PBEsol gives Al5BNP3As2 (Pm) an E_form of -0.4 eV per atom.
WC predicts that Sr2SiO4 (I4/mmm) has a minimum optical phonon frequency ω_min at the Γ point (imaginary modes negative) of 145.2 cm⁻¹.